DFT results

formula, symmetry, case, functional, remark, result
"F-terminated Si(100)-(2×1), one F per dimer atom", -, "etch step (*Si)2(*SiF)GeF → the surface without it + GeF2(g) (GeF2 leaving, with its neighbour's F; Ge in place of the reacting Si atom), 1.18 nm² surface cell", r2SCAN+rVV10, this method missed its lab check on desorption; for the first to leave a perfect terrace, reaction energy to the separated products 4.91 eV; energy to desorb the gaseous product 0.84 eV
Pt, Fm-3m, "cleavage through a sheet of Ru on Pt sites in the (111) plane, 3.72 Ru per nm² or 1 per 4 primitive cells of the plane, neutral cell, cut between atomic planes 2.27 Å apart, with Ru on the relaxed surface after cleaving", r²SCAN, "a lower, probably false magnetic state was set aside", partial charge on ruthenium from Bader analysis 0.44 e; shortest ruthenium-platinum distance 2.65 Å; Ru height above the topmost host atom -0.17 Å
an N dangling bond (backed by three Al) near the interface of Al2O3 on Al0.25Ga0.75N(0001), -, "1.1 Å into the Al0.25Ga0.75N from interface 2, the N face, (000-1), of Al0.25Ga0.75N against Al2O3, total charge 0, reaction: N• + H2 → N-H + H", r2SCAN+rVV10, "one path at one site in one model; the H2 is bound to the site; the released atom ends up bonded, not free; a doubtful saddle; no saddle lies above both ends; not checked against measurements", "back-reaction barrier, Eb,rev 0.66 eV"
adsorbed Al(CH3)2F on the Al-terminated γ-TiAl(110) surface, -, -, rev-vdW-DF2, -, "shortest bond between an Al atom of the adsorbate and an Al atom of the surface 2.63 Å; d_min(Al–Ti), adsorbate Al to surface Ti 2.84 Å; d_min(C–Al), adsorbate C to surface Al 2.20 Å; d_min(F–Al), adsorbate F to surface Al 1.88 Å; longest intra-adsorbate Al-C bond length 2.20 Å; Al–F bond length in the adsorbate 1.87 Å"
dissociation of aqueous [Hf(OH)4(H2O)2] into H⁺ and [Hf(OH)5(H2O)]⁻, -, -, DLPNO-CCSD(T)/CBS//B3LYP-D4 plus ωB97M-V/SMD solvation with no outer waters and a literature proton hydration energy, the same calculation in ωB97M-V/SMD missed its lab check; the method's mean absolute error on like measurements is 4.4 log units, −log₁₀ Ka (T = 25 °C) 10.0
single Mo atom adsorbed on graphene, -, before reaction with the surface, PBEsol, the same calculation in r2SCAN+rVV10 missed its lab check, binding energy relative to the free atom (positive = bound) 0.40 eV
insertion reaction RhCl(CO)2 + SiCl2 → Rh(SiCl3)(CO)2 in the gas phase, -, -, PW6B95-D3(BJ)//ωB97X-D3(BJ), the same calculation in ωB97M-V missed its lab check on transition metals' reaction enthalpies, ΔH_rxn at 298 K -222.1 kJ mol⁻¹
amorphous In-Ga-Zn oxide (In:Ga:Zn = 2:1:1), -, "In atom (neighbours O at 2.08, 2.13, 2.16, 2.19 and 2.19 Å; nearest metal Zn at 3.12 Å; 4.81 Å from the defect) at an O vacancy (charge +1; the missing O was bonded to 1 In and 2 Ga; nearest metals Ga at 1.8 Å, In at 2.0 Å, Ga at 2.2 Å, Zn at 3.4 Å and In at 3.6 Å)", LAK on r2SCAN geometries, not checked against measurements; a learned potential made the glass; the isotropic part lacks core polarization; this form is never the stable one in HSE06, ¹¹⁵In isotropic hyperfine coupling constant 100 MHz; A_min(¹¹⁵In) (hyperfine principal value of smallest magnitude) 97.0 MHz; intermediate-magnitude principal value of the ¹¹⁵In hyperfine tensor 98.0 MHz; ¹¹⁵In hyperfine coupling tensor principal component (largest in magnitude) 106 MHz
the reaction Al(N(CH3)2)(Cp)* → Al(N(CH3)2)* + (Cp)* on Al-terminated RuAl(100), -, -, rev-vdW-DF2, this method missed its lab check, energy barrier for the surface reaction from the adsorbed initial state 0.46 eV
amorphous oxide of In and Ga in the atomic ratio 2:1, -, "O atom (bonded to 2 In and 1 Ga; 3.78 Å from the defect) at interstitial H (charge +1; as a hydroxyl; nearest metals Ga at 2.5 Å, Ga at 2.6 Å, In at 2.7 Å, In at 2.8 Å and In at 2.9 Å)", r²SCAN, such values missed their lab check; a learned potential made the glass, ¹⁷O C_Q 4.51 MHz; quadrupolar asymmetry 0.37
P substituting for Al at the coincidence interface of Al3Sc(111) with N-terminated TiN(111), -, "most stable site, one solute atom per 0.87 nm², matched at 1:4 surface cells, rotated by 0°, TiN strained by -3.4% and -3.4%", r²SCAN, "an idealized interface, with no sites tried inside the TiN", smallest P-Sc spacing around the P solute 2.66 Å; smallest P-Al spacing around the P solute 2.93 Å; Bader charge of solute P -1.72 e; Voronoi volume VV of solute P 17.1 Å^3
acetylacetone dissociation (Hacac* → acac* + H*) on Mo(110), -, "Hacac: acetylacetone (enol), acac: acetylacetonate", rev-vdW-DF2, -, "TS O···H distance (bond cleavage) 1.24 Å; magnitude of the TS imaginary frequency with the slab atoms held fixed 1233 1/cm; Q_ads^TS (Bader, net) -1.50 e; zero-point energy correction to the forward activation energy -0.15 eV"
clean (0001) surface of ruthenium, -, "reaction Ru(chd)(CO)3 → C9H7O3Ru* + H* (by C-H scission; Ru(chd)(CO)3 = tricarbonyl(1,3-cyclohexadiene)ruthenium) at a full inhibitor layer of butanethiol (bound by BuSH → C4H9S* + ½ H2; 5.7 per nm²), surface cell area 1.57 nm², p = 10 Pa", transition-state theory on r2SCAN+rVV10, "not checked against measurements; from a constrained structure, not a true saddle; with estimated vibrations", log10 of the attempt frequency for reaction from the adsorbed state in s⁻¹ at 250 °C 10.2; base-10 logarithm of the unimolecular rate constant from the adsorbed state in s⁻¹ at 250 °C -43.0
gas-phase dissociation n-C3F7⁺ → C3F6 + F⁺, -, parent molecule: heptafluoropropyl radical, ωB97M-V//ωB97X-D3(BJ), not checked against measurements, dissociation energy at 0 K 10.90 eV
gas-phase dissociation HfCpF2 → HfF2 + Cp, -, -, B2GP-PLYP-D3(BJ)//ωB97X-D3(BJ), not checked against measurements; the spin-orbit correction may lower a closed shell slightly too much, bond cleavage energy at 0 K 4.44 eV
alpha-quartz SiO2, P3221, "vanadium (V, which isn't a vacancy) on Si's site, charge 0, spin 1/2, about C2 symmetry, nucleus: O with 1 Si at 1.62 Å and 1 V at 1.76 Å, 1.76 Å from the atom with the most spin, mean of 2 alike", r2SCAN on HSE06 geometries, -, ¹⁷O quadrupolar coupling constant CQ -3.09 MHz; net unpaired spin inside the atomic Voronoi polyhedron 0.012 electrons
nickel monosilicide, "Pnma, #62", "[010](001) slip, 0.93 Å gap between the atomic planes sheared past each other, unit cell with b < a < c", LDA on r2SCAN geometries, not checked against measurements, unstable stacking fault energy γ_usf with relaxation only normal to the slip plane 2038 mJ/m²
"amorphous multicomponent oxide with In, Ga and Zn cations in a mole ratio of 1:1:2", -, "Zn atom (bonded to 4 O at 1.93 to 2.03 Å), defect-free, melt-quenched sample 1", LAK on r2SCAN geometries, such values missed their lab check; a learned potential made the glass, ⁶⁷Zn NQCC (C_Q) 14.0 MHz
"amorphous multicomponent oxide with In, Ga and Zn cations in a mole ratio of 1:3:2", -, "In atom (neighbours O at 2.08, 2.10, 2.11, 2.16, 2.25 and 2.28 Å; nearest metal In at 3.08 Å), defect-free, melt-quenched sample 3", HSE06 ΔSCF on r2SCAN geometries, not checked against measurements; a learned potential made the glass, In 3d core-level shift (CLS) from the mean In binding energy in the pristine film -0.51 eV
"hydrogenated amorphous silicon, with 10% H (modelled as H12Si108)", -, "reaction Si-Si + H2 → Si-H + H-Si of one molecule with one Si-Si bond, at one 2.43 Å bond picked for a low product, with the attacked Si bonded to 4 Si, and the leaving Si to 4 Si at angles of 62°, 91° and 119° to the bond, in the product", r2SCAN+rVV10, a learned potential made the glass, q_Bader(attacked Si) 0.53 e; net atomic charge of the leaving Si from Bader analysis 0.64 e; net atomic charge of the molecule's attacking H from Bader analysis -0.64 e; AIM charge on the hydrogen atom being transferred -0.62 e
AlN(0001) with NH3 on one quarter of the topmost Al atoms and NH2 on all the others, -, "band of the rock of NH2 bonded to Al (the 3rd highest in wavenumber of 3 such; 2 modes per cell), cell area 1.0 nm²", r2SCAN+rVV10, not checked against measurements; the slab has an unscreened polarization field, IR intensity per cell with the field normal to the surface 0.3 km/mol
fluorinated anatase TiO2(101) at an F density of 10.3 per nm², -, "reaction Ti(acac)4* → Ti vacancy + Ti(acac)4(g) at a top Ti atom (originally bonded to 4 O and 2 F), 1.16 nm² surface cell", r2SCAN+rVV10, not checked against measurements; crowded by its periodic images, etch product desorption energy 3.42 eV
"otherwise clean GaN(10-10), strained by +3.0% in its plane", -, "reaction NH3(g) + CH3* → NH2* + CH4(g) (exchange with a surface group; the molecule's H atom bonds to the surface group's C atom, and the rest of the molecule stays on the surface) at a surface Ga atom, a neighbouring N bears H, 1.40 nm² cell", transition-state theory on HSE06-D3(BJ)//r2SCAN+rVV10, not checked against measurements, "log10(rate/s⁻¹) per free site from the gas at 1 Torr, 700 °C 1.8; log10(rate/s⁻¹) per free site from the gas at 1 Torr, 900 °C 1.9; log10(rate/s⁻¹) per free site from the gas at 1 Torr, 1100 °C 2.1; common logarithm of the rate constant in s⁻¹ for the adsorbed reactant to cross the barrier at 700 °C 5.5; common logarithm of the rate constant in s⁻¹ for the adsorbed reactant to cross the barrier at 900 °C 6.9; common logarithm of the rate constant in s⁻¹ for the adsorbed reactant to cross the barrier at 1100 °C 7.9"
Cu7Cd4As, Pnnm, "r2SCAN structure, axes c < a < b", r²SCAN, -, ballistic conductance per unit area across the (111) plane 0.433 ×10¹⁵ S/m²